With r2SCAN+rVV10, we obtain for the reaction AsH3(g) → AsH2* + H* (dissociative adsorption) at the two atoms of one dimer (bare Si and bare Si) on clean (2×1)-reconstructed Si0.5Ge0.5(001) under −2.0% epitaxial strain, matched to Si (2.36 nm² cell) (remark: one random arrangement of the alloy) a d(As–Si) at the TS (bond formed) of 2.40 Å, a d(H–Si) at the TS (bond formed) of 2.13 Å, a d(As–H) at the TS (bond cleaved) of 1.64 Å and a lower-bound estimate of the transition structure's imaginary frequency of 846 1/cm. Calculations on the reaction AsH3(g) → AsH2* + H* (dissociative adsorption) at the two atoms of one dimer (bare Si and bare Si) on clean Si(001)-2×1, with one Sb atom in the nearest like top site that isn't bonded to the site (2.36 nm² cell) with r2SCAN+rVV10 yield a d(As–Si) at the TS (bond formed) of 2.40 Å, a d(H–Si) at the TS (bond formed) of 2.19 Å, a d(As–H) at the TS (bond cleaved) of 1.63 Å and a lower-bound estimate of the transition structure's imaginary frequency of 830 1/cm.